Simulation summary

We ran DD-r2SCANH with spin-orbit coupling on RbNaO (P4/nmm, No. 129) and found that its excess of the least direct gap over the band gap by DD-r2SCANH is 0.13 eV.
We ran r2SCAN on a nitrogen interstitial in D8m pentavanadium trisilicide and found that its binding energy of one added N atom is 0.22 eV, its volume that one added N atom takes up is 4.4 Å³ and its change of the cell's net moment with one N atom added is 0.00 μB.
We ran r2SCAN+rVV10 on BiInS2 (P2_1/m, No. 11) and found that its volume is 26.4 Å³ per atom.
We ran r2SCAN on Hf3Cu2Ga3 (Cmcm, No. 63) and found that its density is 10.94 g/cm³, its energy above competing phases is 29 meV/atom, its cohesive energy is 4.90 eV/atom and its states at Fermi level is 0.41 per eV per atom.